With r2SCAN+D3(BJ), we obtain for orthorhombic Sc3SiS2 (space group Immm, No. 71) ((001) biaxial strain, ε∥ = +1%, ε⊥ = 0) a calculated band gap of 0.00 eV.

With HSE03, we obtain for cubic NbCo2Si (space group Fm-3m, No. 225) a calculated band gap of 0.00 eV.